{"compound": "Al", "space_group": "Fm-3m", "system": "(110) surface, 8.5 Å film", "method": "DFT-LDA", "calculated electronic band gap [eV]": 0.00, "experiment": "bulk Al (Fm-3m): band gap = 0 eV (a metal, no gap)"}
{"compound": "HfMoCN", "space_group": "No. 156", "method": "GGA-PBE", "length of lattice vector a [angstrom]": 3.025, "unit-cell parameter c [angstrom]": 5.565}
{"compound": "WGeSi", "space_group": "No. 107", "method": "DFT-LDA", "DOS near E_F (about ±0.4 eV) [states/eV per atom]": 0.205}
{"compound": "η-TiNi3", "space_group": "No. 194", "system": "(0001) face, 14.4-Å-thick slab", "method": "GGA-PBEsol", "remark": "doubtful", "DOS near E_F (about ±0.2 eV) [states/eV per atom]": 0.353}
{"compound": "GaInO3", "space_group": "R3c", "system": "(11-20) surface, 5.3 Å film", "method": "HSE06@PBE", "calculated electronic band gap [eV]": 2.76, "experiment": "bulk GaInO3 (β-Ga2O3 type, C2/m): band gap = 3.3 eV (approximate)"}
{"compound": "LuAgV4O12", "space_group": "No. 2", "system": "neutral interstitial vanadium, simulation box of 36 atoms", "method": "B3LYP", "remark": "doubtful", "calculated largest energy gap near the Fermi level [eV]": 1.468}
{"compound": "fluorite-type ScH2", "space_group": "Fm-3m", "system": "(110) surface, 6.7 Å film", "method": "r²SCAN", "work function [eV]": 2.04}
{"compound": "B1 zirconium mononitride", "system": "neutral O interstitial (O_i), 32-atom supercell, Zr-rich conditions", "method": "DFT-LDA", "remark": "doubtful: it includes the strain energy of another functional's geometry", "energy of formation [eV]": -0.86}